aqueous OH⁻ attack on the Si-H bond of the silicon native oxide model cluster Si(OSiH$_{3}$)(SiH$_{3}$)$_{2}$-H in the presence of N(CH$_{3}$)$_{4}$⁺, 3 additional explicit water molecules, 1 M preassociated etchant, associative pathway | PBE0-D3(BJ)/SMD//B3LYP-D4 (remark: this method missed its lab check; the change with temperature is unreliable; rough, as its top isn't a saddle) | per-bond log10 TST rate (rate in s⁻¹) for 1 M preassociated etchant at T = 80 °C: 5.9
aqueous-phase Si–F bond cleavage by H2O in a Si(SiH$_{3}$)$_{3}$–F cluster representing silicon after halogen etching, model with 4 extra explicit waters, reacting associatively in pure water | ωB97M-V/C-PCM//B3LYP-D4 (remark: this method missed its lab check; the change with temperature is unreliable) | common logarithm of the transition-state theory (TST) rate per bond per second in pure water at 80 °C: -2.0 | common logarithm of the transition-state theory (TST) rate per bond per second in pure water at 160 °C: -1.1